With PBEsol ΔSCF on r²SCAN+rVV10 geometries, we obtain for an N atom (in C6H16HfN2O; bonded to 2 C and Hf; N-C 1.45 Å, N-Hf 2.05 Å) of the adsorbed product of the step O-Hf(NEtMe)3* + O → O-HfO(NEtMe)2* + NEtMe (earlier: Hf(NEtMe)4 binds at O-H and loses NEtMe as HNEtMe) on OH-terminated α-cristobalite SiO2(101) bearing 4.9 single Si–OH groups per square nanometer (coverage 0.61 per nm²) (remark: its lab check passed, but had no case like this; the product may have lower forms) an EB(N 1s) (adsorbate-free surface E_vac = 0, calibrated to one experimental line) of 403.81 eV.